First-principles data

Task: estimate the r²SCAN result for an O atom (bonded to 2 Ga and 1 Zn; 3.32 Å from the defect) at interstitial H (charge +1; as a hydroxyl; nearest metals Ga at 2.4 Å, Ga at 2.5 Å, Zn at 2.8 Å, Zn at 2.8 Å and Ga at 3.0 Å) in amorphous Ga-Zn oxide (Ga:Zn = 1:1) (remark: such values missed their lab check; a learned potential made the glass).
Answer: ¹⁷O quadrupole coupling constant (C_Q) 5.79 MHz and EFG asymmetry parameter η 0.22

Task: estimate the r²SCAN result for an O atom (bonded to 3 In and 1 Zn; 2.68 Å from the defect) at interstitial H (charge -1; as a hydroxyl; nearest metals In at 2.4 Å, In at 2.5 Å, In at 2.6 Å, Zn at 2.6 Å and In at 2.9 Å) in amorphous In-Zn oxide (In:Zn = 2:1) (remark: such values missed their lab check; a learned potential made the glass; the structure isn't a minimum in HSE06; it may ionize in a larger cell; metals trap two of the electrons, and in HSE06 such forms are almost never as stable as charge +1; includes a lasting rearrangement of the glass; the sign means little, as η is near 1).
Answer: ¹⁷O quadrupole coupling constant (C_Q) -2.85 MHz and EFG asymmetry parameter η 0.91

Q: What does HSE06 on r²SCAN geometries give for an O atom (bonded to 3 In; 3.34 Å from the defect) at interstitial H (charge -1; as H on metal; nearest metals Zn at 1.7 Å, In at 1.9 Å, In at 3.1 Å, Zn at 3.2 Å and In at 3.2 Å) in a-In–Ga–Zn–O with cation ratio In:Ga:Zn = 4:1:1 (remark: such values missed their lab check; a learned potential made the glass; usually not the lowest form at this charge)?
A: The ¹⁷O quadrupole coupling constant (C_Q) is 3.59 MHz.

Task: estimate the HSE06 on r²SCAN geometries result for an O atom (bonded to 1 In, 1 Ga and 2 Zn; 3.45 Å from the defect) at an O vacancy with one H 4.2 Å away (charge -1; as H on metal; the missing O was bonded to 2 In and 2 Ga; the metals nearest to the vacant site are In at 1.6 Å, Zn at 1.8 Å, Ga at 1.9 Å, Ga at 3.1 Å and Ga at 3.6 Å) in a-In–Ga–Zn–O with cation ratio In:Ga:Zn = 2:3:1 (remark: such values missed their lab check; a learned potential made the glass; it may ionize in a larger cell; metals trap two of the electrons, and in HSE06 such forms are almost never as stable as charge +1).
Answer: ¹⁷O quadrupole coupling constant (C_Q) 2.93 MHz